Calculated properties

Compound	Symmetry	System	Functional	Remark	Surface formation energy [J/m2]	measured
zinc thioaluminate (ZnAl2S4)	I-4, #82	(1 2 1)-oriented surface	r²SCAN	-	0.77	-
TiMn2Ge	Fm-3m, #225	(2 1 0)-oriented surface	r²SCAN+rVV10	-	1.84	-
manganese orthosilicate (Mn2SiO4)	R-3, #148	(3-1-21)-oriented surface	r²SCAN	perhaps lowered by a distortion	1.16	-
AgCsI2	Cmcm, #63	(0 0 1)-oriented surface	r²SCAN	-	0.11	-
Tl2Sb2SeS3	P-1, #2	(1 0 1)-oriented surface	r²SCAN+rVV10	perhaps lowered by a distortion	0.27	-
In2CrTi5	I4/mcm, #140	(3 1 0)-oriented surface	r²SCAN	-	1.80	-
dicalcium silicate (Ca2SiO4)	I-42d, #122	(1 0 1)-oriented surface	r²SCAN	-	1.01	-
Au4TbAg4K5F32	P4, #75	(1 1 0)-oriented surface	r²SCAN	may be polar	0.34	-
Ca2ScOsO6	P21/c	(10-1) surface	r²SCAN	-	1.57	-
GaCoMn	P-3m1, #164	(0001)-oriented surface	r²SCAN	-	1.52	-
Ba3Ta4ReO15	P4/mbm	(100) surface	r²SCAN	-	1.22	-
Mn4BaN3	P4/mmm, #123	(1 1 2)-oriented surface	r²SCAN	perhaps lowered by a distortion	0.54	-
CsCl-type cadmium oxide	-	(1 0 0)-oriented surface	r²SCAN	perhaps lowered by a distortion	0.78	CdO (Fm-3m): mean surface energy 0.5 J/m² (rough surface enthalpy from heat of dissolution of powder, heat of solution calorimetry)
Al5In4Be4LiSi6N20	Pc, #7	(1 2 0)-oriented surface	r²SCAN	may be polar	1.98	-
ScLi3P2	P-3m1, #164	(01-12)-oriented surface	r²SCAN	-	0.83	-
Fe8Nb3Zr	P3m1, #156	(11-20)-oriented surface	GGA-PBEsol	-	3.05	-